Computed values

HfO₄Si (I4₁md)
functional: r2SCAN meta-GGA
remark: doubtful: the cell and its end members may not have kept one structure
HfO₂–SiO₂ mixing energy (P42/mnm endmembers as reference): 181.4 meV atom⁻¹